Simulation summary

## W (110) [Im$\bar{3}$m] on top of RbO (011) [Immm]
r2SCAN+rVV10 results
shortest nearest-neighbor distance across the interface: 3.60 Å
dipole-induced potential shift at the interface: 3.15 eV

## interface between NiGe and Ga$_{2}$AsSb (001)
r²SCAN results
specific interfacial energy: 0.978 J/m^2